[PBEsol] tetragonal TaNbC2 (P4/mmm, #123) (remark: without LO-TO splitting): highest optical phonon frequency at Γ = 625 cm⁻¹
[PBEsol] hexagonal Ta2NbP3 (P-62m, #189) (remark: without LO-TO splitting): highest optical phonon frequency at Γ = 384 cm⁻¹
[PET-OMAD-S (machine-learned potential)] tetragonal In5P3Sb2 (I-4m2, #119) (remark: without LO-TO splitting): highest optical phonon frequency at Γ = 295 cm⁻¹
[SevenNet-l3i5 (machine-learned potential)] orthorhombic TaNbAsP (Imm2, #44) (remark: without LO-TO splitting): highest optical phonon frequency at Γ = 336 cm⁻¹
[MACE-MPA-0 (machine-learned potential)] SrTiNi2Sb2 (R3m) (remark: without LO-TO splitting): highest optical phonon frequency at Γ = 238 cm⁻¹
[PET-OMAD-S (machine-learned potential)] SnSi2Ge3 (Pmn21) (remark: without LO-TO splitting): highest optical phonon frequency at Γ = 385 cm⁻¹
[PET-OMat-S (machine-learned potential)] orthorhombic HfNb2CN2 (Immm, #71) (remark: without LO-TO splitting): highest optical phonon frequency at Γ = 668 cm⁻¹
[PET-OMat-S (machine-learned potential)] PtNiAl2 (P21) (remark: without LO-TO splitting): highest optical phonon frequency at Γ = 375 cm⁻¹